Computed values

At the rSCAN level, MgFeIrSn (F-43m, #216) shows a formation energy per atom of -0.07 eV per atom. According to SCAN, Nb2Co3Si (P6_3/mmc, #194) (remark: doubtful: it includes the strain energy of another functional's geometry) has a formation energy per atom of -0.39 eV per atom.